{"compound": "GaN covered by a-Al2Ti2O7", "method": "DFT (r2SCAN)", "remark": "a learned potential made the glass", "volumetric mass density of the gate dielectric [g/cm^3]": 3.139, "relative permittivity of the insulating film at optical frequencies": 3.646}
{"compound": "Sr2Nb5O9 (001) deposited on ZnSnP2 (100)", "method": "r2SCAN+rVV10", "remark": "this method failed a lab check: work of separation", "work of interfacial separation [J/m2]": 1.07}
{"compound": "GaN covered by a-Ho0.9Zr0.1O1.13N0.28", "method": "DFT (r2SCAN)", "remark": "a learned potential made the glass", "volumetric mass density of the gate dielectric [g/cm^3]": 8.171, "relative permittivity of the insulating film at optical frequencies": 4.327}
{"compound": "C impurity on a mixed (Ge,Si) site at the interface between C49-TiSi2(010) and Si0.5Ge0.5(001)", "system": "0.81×10¹⁴ cm⁻²", "method": "DFT (r2SCAN)", "remark": "another sort of site lies lower; an idealized interface; this method failed its lab check", "ΔE_seg (Si0.5Ge0.5 bulk → interface) [eV]": -0.67, "difference in dopant formation energy, interface minus bulk C49-TiSi2 [eV]": -0.64, "change in the conduction-band Schottky barrier with dopant segregation (doped − undoped) [eV]": 0.00}
{"compound": "InGa3N4 (010) [wurtzite (11-20)] deposited on ZnGeP2 (100)", "method": "r2SCAN+rVV10", "work of interfacial separation [J/m2]": 1.64, "shortest film–substrate distance [Å]": 1.91, "interface dipole Δ [eV]": 0.21}
{"compound": "Fm-3m Co2FeGa(110) on F-43m BP(110)", "method": "r2SCAN+rVV10 with HSE06 band edges", "remark": "this method failed a lab check: a barrier's change between two metals on one substrate", "n-SBH [eV]": 1.23, "p-SBH [eV]": 0.72}
{"compound": "HfSi2 (111) with a Ni (001) overlayer", "method": "r2SCAN+rVV10", "remark": "this method failed its lab check", "work of separation (WoS) [J/m2]": 4.62, "metal–substrate work of adhesion W_a (not exceeding 2σ_metal) [J/m2]": 4.62, "contact angle [degrees]": 54}
{"compound": "TbAs (100) deposited on Ti3AlN (100)", "method": "r2SCAN+rVV10", "work of interfacial separation [J/m2]": 2.47, "shortest film–substrate distance [Å]": 2.34, "work function difference (TbAs minus Ti3AlN) [eV]": 0.21}
{"compound": "Ba3P2O8 (0001) on top of LaFeO3 (110)", "method": "r2SCAN+rVV10 with HSE06 band edges", "valence band offset of Ba3P2O8 with respect to LaFeO3 [eV]": -0.71, "conduction band offset of Ba3P2O8 with respect to LaFeO3 [eV]": 2.69}
{"compound": "Zn(0001) on Ca-ended CaZrO3(010) (orthorhombic perovskite structure)", "method": "r2SCAN+rVV10 with HSE06 band edges", "n-SBH [eV]": 1.90}
{"compound": "BaHfN2 (001) on top of CdTe (100)", "method": "r2SCAN+rVV10 with HSE06 band edges", "valence band offset of BaHfN2 with respect to CdTe [eV]": 0.39, "conduction band offset of BaHfN2 with respect to CdTe [eV]": 1.24}
{"compound": "Ge (111) with a TiS overlayer", "method": "DFT (r2SCAN)", "interface energy [J/m2]": 0.80}
{"compound": "4H-SiC covered by a-Sc0.6Ga0.4O1.5", "method": "DFT (r2SCAN)", "remark": "a learned potential made the glass", "volumetric mass density of the gate dielectric [g/cm^3]": 4.080, "relative permittivity of the insulating film at optical frequencies": 3.762}
{"compound": "GaAs (100) on top of Cu2ZnGeSe4 (001)", "method": "r2SCAN+rVV10 with HSE06 band edges", "valence band offset of GaAs with respect to Cu2ZnGeSe4 [eV]": 0.83, "conduction band offset of GaAs with respect to Cu2ZnGeSe4 [eV]": 1.34}
{"compound": "SiTe2 (01-11) deposited on Pt3Si (10-1)", "method": "r2SCAN+rVV10", "work of interfacial separation [J/m2]": 1.66, "shortest film–substrate distance [Å]": 2.30, "work function difference (SiTe2 minus Pt3Si) [eV]": -0.50}
{"compound": "P42/mmc PtS(101) on R-3m NaHF2(01-12)", "method": "r2SCAN+rVV10 with HSE06 band edges", "valence band offset of PtS with respect to NaHF2 [eV]": 5.11, "conduction band offset of PtS with respect to NaHF2 [eV]": -2.74}
{"compound": "Ga0.8125Al0.1875N/Ga0.25Al0.75N heterostructure on GaN(0001)", "method": "HSE06+SOC", "conduction band offset of Ga0.25Al0.75N with respect to Ga0.8125Al0.1875N [eV]": 0.694, "calculated band gap E_g of Ga0.8125Al0.1875N [eV]": 3.572, "calculated band gap E_g of Ga0.25Al0.75N [eV]": 4.544}
{"compound": "AlGaAs2 (112) [zincblende (110)] on top of KO (110)", "method": "r2SCAN+rVV10 with HSE06 band edges", "valence band offset of AlGaAs2 with respect to KO [eV]": 0.03, "conduction band offset of AlGaAs2 with respect to KO [eV]": -2.46}
{"compound": "AgAlTe2 (101) on top of ThNiSn (110)", "method": "r2SCAN+rVV10 with HSE06 band edges", "valence band offset of AgAlTe2 with respect to ThNiSn [eV]": -0.85, "conduction band offset of AgAlTe2 with respect to ThNiSn [eV]": 0.88}
{"compound": "Ga in place of Si at the interface of TiSi(001) on Si(111)", "system": "1.95×10¹⁴ per cm²", "method": "hybrid DFT (HSE06)", "remark": "the contact is strongly strained; an idealized interface; the same calculation in r2SCAN failed its lab check", "impurity energy at the interface relative to the Si interior [eV]": -1.04, "ΔE_seg (TiSi bulk → interface) [eV]": -0.54, "site energy inside TiSi with respect to that inside Si [eV]": -0.50}
{"compound": "AlAs (110) contacted by Zr (0001)", "method": "r2SCAN+rVV10 with HSE06 band edges", "remark": "this method failed a lab check: a barrier's change between two metals on one substrate", "n-SBH [eV]": 0.67, "p-SBH [eV]": 1.31}
{"compound": "AlAs/GaSb0.375P0.625 heterostructure on GaAs(001)", "method": "HSE06+SOC", "conduction band offset of GaSb0.375P0.625 with respect to AlAs [eV]": 0.276, "valence band offset of AlAs with respect to GaSb0.375P0.625 [eV]": -0.864, "calculated band gap E_g of AlAs [eV]": 1.971, "calculated band gap E_g of GaSb0.375P0.625 [eV]": 1.383}
{"compound": "crystalline AlTi/a-Al2O3 interface, with 4.5 interfacial O atoms per nm²", "method": "DFT (r2SCAN)", "remark": "a learned potential made the glass; this method failed its lab check", "effective metal work function [eV]": 3.740}
{"compound": "β-Ga2O3 (100) with a MoSi2 overlayer", "method": "r2SCAN with HSE06 band edges", "remark": "this method failed its lab check", "n-SBH [eV]": 0.54, "p-SBH [eV]": 3.65}